Formula  Space group  Case  Method  Remark  Result
In2MnTeO8  Cmmm, orthorhombic  -  PBEsol+DMFT  -  largest lasting moment of a d shell in the paramagnet 3.000 μB; largest instantaneous moment of a d shell 3.192 μB
Ti2Fe3Ge2  R3m, rhombohedral  Os replacing Fe (site 2 of 3), 1 out of 12  PBEsol+DMFT  -  largest lasting moment of a d shell in the paramagnet 0.996 μB; largest instantaneous moment of a d shell 1.946 μB
LiRuO3  R3c, rhombohedral  -  PBEsol+DMFT  -  largest lasting moment of a d shell in the paramagnet 0.805 μB; largest instantaneous moment of a d shell 1.854 μB; mass enhancement of the quasiparticles 1.816
ZrTiV2N4  R3m, rhombohedral  Ni replacing vanadium (site 1 of 4), 25% Ni doping  PBEsol+DMFT  -  largest lasting moment of a d shell in the paramagnet 1.728 μB; largest instantaneous moment of a d shell 1.996 μB
Mn2FeTaO6  R3, rhombohedral  -  PBEsol+DMFT  -  largest lasting moment of a d shell in the paramagnet 4.821 μB; largest instantaneous moment of a d shell 4.839 μB
Ti2PdCu2Zn2  R-3m  -  PBEsol+DMFT  -  largest lasting moment of a d shell in the paramagnet 0.451 μB; largest instantaneous moment of a d shell 1.755 μB
Fe3Pt4PdNi4  Pm, monoclinic  -  PBEsol+DMFT  -  largest lasting moment of a d shell in the paramagnet 2.823 μB; largest instantaneous moment of a d shell 2.977 μB
MoReS3Se  P2/m, monoclinic  freestanding sheet, 2-layer slab  PBEsol+DMFT  -  largest lasting moment of a d shell in the paramagnet 0.114 μB; largest instantaneous moment of a d shell 1.733 μB; mass enhancement of the quasiparticles 1.034
V2N  P4_2/mnm, tetragonal  -  PBEsol+DMFT  -  largest lasting moment of a d shell in the paramagnet 0.223 μB; largest instantaneous moment of a d shell 1.832 μB; mass enhancement of the quasiparticles 1.344
Sc2Pt9Bi  P4/mmm  Pd substituting for Pt (site 3 of 4), 1 in 18  PBEsol+DMFT  -  largest lasting moment of a d shell in the paramagnet 0.031 μB; largest instantaneous moment of a d shell 0.769 μB
MnZnCr4S8  I-4m2  Sn substituting for Cr, 1 in 8  PBEsol+DMFT  -  largest lasting moment of a d shell in the paramagnet 4.709 μB; largest instantaneous moment of a d shell 4.742 μB
Ru4IrCo5  P3m1, trigonal  Cu replacing Co (site 1 of 5), 20% Cu doping  PBEsol+DMFT  -  largest lasting moment of a d shell in the paramagnet 0.873 μB; largest instantaneous moment of a d shell 1.660 μB
cubic TlMnCl3  -  Fe replacing Mn, 1 out of 6  PBEsol+DMFT  -  largest lasting moment of a d shell in the paramagnet 4.842 μB; largest instantaneous moment of a d shell 4.858 μB
wolframite-type ScNbO4  -  -  PBEsol+DMFT  -  largest lasting moment of a d shell in the paramagnet 0.057 μB; largest instantaneous moment of a d shell 1.352 μB
Fe4Pt2Pd  I4mm, tetragonal  -  PBEsol+DMFT  -  largest lasting moment of a d shell in the paramagnet 2.375 μB; largest instantaneous moment of a d shell 2.662 μB
Fe2GaAl  P4/mmm  neutral Al-on-Fe antisite, 32-atom cell  PBEsol+DMFT  -  largest lasting moment of a d shell in the paramagnet 0.791 μB; largest instantaneous moment of a d shell 1.777 μB
WFeIr6  P4/mmm, tetragonal  -  PBEsol+DMFT  -  largest lasting moment of a d shell in the paramagnet 2.365 μB; largest instantaneous moment of a d shell 2.670 μB
trirutile NiSb2O6  -  (1 0 0) surface, 4.7 Å thick film  PBEsol+DMFT  -  largest lasting moment of a d shell in the paramagnet 1.888 μB; largest instantaneous moment of a d shell 1.922 μB
Sr3CaFe4O12  P4/mmm  -  PBEsol+DMFT  -  largest lasting moment of a d shell in the paramagnet 3.686 μB; largest instantaneous moment of a d shell 3.854 μB
Y3Bi2S  P-3m1, trigonal  Mo replacing Bi, 1 out of 8  PBEsol+DMFT  -  largest lasting moment of a d shell in the paramagnet 0.360 μB; largest instantaneous moment of a d shell 1.733 μB
Sc3CoIn  P6_3/mmc, hexagonal  (10-10) surface, 5.9 Å thick film  PBEsol+DMFT  -  largest lasting moment of a d shell in the paramagnet 0.067 μB; largest instantaneous moment of a d shell 1.373 μB; mass enhancement of the quasiparticles 1.015
MnPd2Pt2Zn3  Pmmm, orthorhombic  -  PBEsol+DMFT  -  largest lasting moment of a d shell in the paramagnet 3.995 μB; largest instantaneous moment of a d shell 4.079 μB
Ti3Co2Cu  P-3m1, trigonal  -  PBEsol+DMFT  -  largest lasting moment of a d shell in the paramagnet 0.419 μB; largest instantaneous moment of a d shell 1.647 μB; mass enhancement of the quasiparticles 1.499
B20 NiSi  P213  Pb substituting for Ni, 25% Pb  PBEsol+DMFT  -  largest lasting moment of a d shell in the paramagnet 0.042 μB; largest instantaneous moment of a d shell 0.968 μB
Cd4MnS5  I-4, tetragonal  P replacing S (next to 3 Cd and 1 Mn), 1 out of 15  PBEsol+DMFT  -  largest lasting moment of a d shell in the paramagnet 4.795 μB; largest instantaneous moment of a d shell 4.816 μB
MgZrRuRh  F-43m  Fe substituting for Rh, 1 in 8  PBEsol+DMFT  -  largest lasting moment of a d shell in the paramagnet 1.585 μB; largest instantaneous moment of a d shell 2.169 μB
Zr2Ti3CrN6  Amm2, orthorhombic  -  PBEsol+DMFT  -  largest lasting moment of a d shell in the paramagnet 2.256 μB; largest instantaneous moment of a d shell 2.752 μB
ZrNb4CrC6  P2/m  neutral Nb vacancy (site 2 of 2), 24-atom cell  PBEsol+DMFT  not the ground state  largest lasting moment of a d shell in the paramagnet 1.317 μB; largest instantaneous moment of a d shell 2.283 μB
W2Cr4GeSi  P4/mmm  -  PBEsol+DMFT  -  largest lasting moment of a d shell in the paramagnet 0.586 μB; largest instantaneous moment of a d shell 2.015 μB; mass enhancement of the quasiparticles 1.549
MnNiSe2  P-3m1  neutral Se vacancy, 36-atom cell  PBEsol+DMFT  -  largest lasting moment of a d shell in the paramagnet 4.217 μB; largest instantaneous moment of a d shell 4.292 μB
TiVZn4  P4/mmm, tetragonal  -  PBEsol+DMFT  -  largest lasting moment of a d shell in the paramagnet 0.463 μB; largest instantaneous moment of a d shell 2.017 μB; mass enhancement of the quasiparticles 1.433
Fe3Pt  P6_3/mmc, hexagonal  (0001) surface, 14.9 Å thick film  PBEsol+DMFT  -  largest lasting moment of a d shell in the paramagnet 2.536 μB; largest instantaneous moment of a d shell 2.785 μB